{"formula": "Pb5Sn2S7", "sg": "Immm", "xc": "r²SCAN", "computed smallest direct gap [eV]": 0.230}
{"formula": "Fe2CoNi3", "sg": "P2/m", "xc": "optPBE-vdW", "formation energy [eV/atom]": -0.05}
{"formula": "Cd6Se5Te", "sg": "P-3m1", "xc": "PET-OMAD-S (machine-learned potential)", "bulk modulus [GPa]": 63}
{"formula": "Co9B2Ge4", "sg": "I-42m", "case": "uniaxial strain ∥ [001]: +1.5%", "xc": "PBEsol+DMFT", "largest lasting moment of a d shell in the paramagnet [μB]": 0.274, "largest instantaneous moment of a d shell [μB]": 1.425, "mass enhancement of the quasiparticles": 1.551}